| compound | system | theory | d_min(P_molecule–Ge_surface) [Å] |
|---|---|---|---|
| bare Ge(100), with buckled dimers (p(2×2)) | PCl3 adsorbed, 1.28 nm² cell | r2SCAN+rVV10 | 2.38 |